DFT-r2SCAN gives EuNaP4O12 [P2_1/c] a field gradient Vzz (Na) of 0.69 ×10²¹ V/m², a field gradient's asymmetry (Na) of 0.69, a quadrupole coupling size (Na) of 1.73 MHz and a highest NQR line (Na) of 0.929 MHz.

r²SCAN+rVV10 gives Au2Lu5Te2 [Cmce] a field gradient Vzz (Te) of -4.63 ×10²¹ V/m² and a field gradient's asymmetry (Te) of 0.43.

r²SCAN+rVV10 gives Y3ZnTe [C2/m] a field gradient Vzz (Zn) of -3.60 ×10²¹ V/m², a field gradient's asymmetry (Zn) of 0.62, a quadrupole coupling size (Zn) of 10.6 MHz, a highest NQR line (Zn) of 3.00 MHz, a field gradient Vzz (Te) of 6.78 ×10²¹ V/m² and a field gradient's asymmetry (Te) of 0.22.

DFT-r2SCAN gives La2Co3 [Fdd2] a field gradient Vzz (La) of -11.6 ×10²¹ V/m², a field gradient's asymmetry (La) of 0.77, a quadrupole coupling size (La) of 57.8 MHz and a highest NQR line (La) of 11.6 MHz.